PBEsol predicts that an Al_Fe⁰ center (14-fold site) in Fe6Al2B (space group #189) (27 atoms per supercell) has a density of states within about 0.4 eV of the Fermi level of 0.761 states/eV per atom, a spin polarisation near the Fermi level of -33.57 %, a net spin moment of the cell of 32.79 μB and a largest spin moment on one atom of 2.251 μB.
HSE06 gives ordered TiTa0.5Nb0.5C2 (space group #47) a density of states within about 0.4 eV of the Fermi level of 0.204 states/eV per atom.
MS-PBEl predicts that SrMgCu10 (space group Pmmm) has a density of states within about 0.4 eV of the Fermi level of 0.328 states/eV per atom.
r2SCAN predicts that a neutral Pt vacancy (site 1 of 4) in YZr2Pt9 (space group P4/mmm) (24-atom cell) has a density of states within about 0.4 eV of the Fermi level of 0.343 states/eV per atom.
HSE06 gives Y8Sb3Te4 (space group #12) a density of states within about 0.4 eV of the Fermi level of 0.392 states/eV per atom.
BEEF-vdW predicts that a Lu_Y center in YMn2PN (space group #63) (1 out of 6) has a density of states within about 0.4 eV of the Fermi level of 0.763 states/eV per atom, a spin polarisation near the Fermi level of -15.26 %, a net spin moment of the cell of 6.649 μB and a largest spin moment on one atom of 1.024 μB.
HSE06+D3(BJ) gives an As_S center (site 1 of 7) in TaMo3S7Te (space group #156) (1 out of 28) a density of states within about 0.4 eV of the Fermi level of 0.174 states/eV per atom.
optB88-vdW predicts that a V_Sr⁰ center (16-fold site) in SrPt3 (space group #166) (36 atoms per supercell) has a density of states within about 0.4 eV of the Fermi level of 0.598 states/eV per atom.
mBEEF predicts that Pt6AgSn (space group #123) has a density of states within about 0.4 eV of the Fermi level of 0.820 states/eV per atom.
vdW-DF2 predicts that Y6Co2Zn (space group #71) has a density of states within about 0.4 eV of the Fermi level of 1.018 states/eV per atom.
vdW-DF2 predicts that BaFeSi3 (space group #107) has a density of states within about 0.4 eV of the Fermi level of 0.820 states/eV per atom.
PBEsol gives an Ag_Pd center in PdNi2Sn (space group #123) (1 out of 8) (remark: doubtful: the average over energy may be far from the value at the Fermi level itself, and can even change the other way) a density of states within about 0.4 eV of the Fermi level of 0.590 states/eV per atom.
MS-B86bl predicts that S substituting for Se (6-fold site) in As8Se3 (space group R-3m) (1 in 12) has a density of states within about 0.4 eV of the Fermi level of 0.105 states/eV per atom.
PBEsol gives a neutral Mg vacancy (next to 5 Al, 5 Mg and 2 Sr) in SrMg7Al5 (space group Cm) (26-atom cell) a density of states within about 0.4 eV of the Fermi level of 0.420 states/eV per atom.
PBEsol predicts that BaSr4InAl5 (space group #187) has a density of states within about 0.4 eV of the Fermi level of 0.599 states/eV per atom.
HSE06 predicts that a Li_Pd center in Nb2Pd (space group #129) (1 out of 8) has a density of states within about 0.4 eV of the Fermi level of 0.650 states/eV per atom.
HISS gives Np2Pd2In (space group P4/mbm) (remark: not the ground state) a density of states within about 0.4 eV of the Fermi level of 0.459 states/eV per atom, a spin polarisation near the Fermi level of 7.31 % and a largest spin moment on one atom of 3.709 μB.
OFR2 predicts that Li2OsCl6 (space group #148) has a density of states within about 0.4 eV of the Fermi level of 0.429 states/eV per atom, a spin polarisation near the Fermi level of -92.88 % and a largest spin moment on one atom of 1.422 μB.
PBEsol gives Pb substituting for Zr (site 3 of 4) in HfZr4CN4 (space group I4mm) (1 in 20) a density of states within about 0.4 eV of the Fermi level of 0.274 states/eV per atom.
MGGAC gives a N_i⁰ center in Au4Ag7Sb (space group #12) (36 atoms per supercell) a density of states within about 0.4 eV of the Fermi level of 0.250 states/eV per atom.
PBEsol predicts that vanadium incorporated on the tantalum sublattice (next to 4 Mo and 4 Ta) in Ta7Mo (space group #2) (1 out of 28) has a density of states within about 0.4 eV of the Fermi level of 1.210 states/eV per atom.
r2SCAN+SOC gives CsCl-type ruthenium monosilicide (space group #221) a density of states within about 0.4 eV of the Fermi level of 0.147 states/eV per atom.
HSE06 predicts that a V_Te⁰ center (site 1 of 8) in ordered Mg0.125Cd0.625Hg0.25Te (space group #6) (32 atoms per supercell) has a density of states within about 0.4 eV of the Fermi level of 0.103 states/eV per atom.
HSE06 gives a B_P center (site 1 of 2) in La5P4S (space group #12) (1 out of 12) a density of states within about 0.4 eV of the Fermi level of 0.212 states/eV per atom.